DFT results

H-terminated Si(001)-(2×1) under +1.5% biaxial strain, reaction SiCl2(g) + H* → SiHCl2* (insertion in a surface bond) at a surface Si atom, 2.44 nm² cell by r2SCAN+rVV10 → TS distance between the two Si atoms that become bonded 2.34 Å, d(Si–H) at the TS (bond formed) 1.64 Å, d(Si–H) at the TS (bond cleaved) 1.92 Å, lower bound on ν_imag at the transition state 429 1/cm